1. TiAl2 (Cmmm): DFT-PBEsol density of states within about 0.4 eV of the Fermi level 0.489 states/eV per atom
2. Mo3NiB3 (Cmcm): DFT-PBEsol density of states within about 0.4 eV of the Fermi level 0.386 states/eV per atom
3. FeGaMnV (F4̄3m): DFT (r2SCAN) (remark: doubtful) density of states within about 0.4 eV of the Fermi level 0.683 states/eV per atom, spin polarisation near the Fermi level -27.58 %, largest spin moment on one atom 3.518 μB
4. CaCu₄Si₃ (P4/mmm): DFT (r2SCAN) density of states within about 0.4 eV of the Fermi level 0.349 states/eV per atom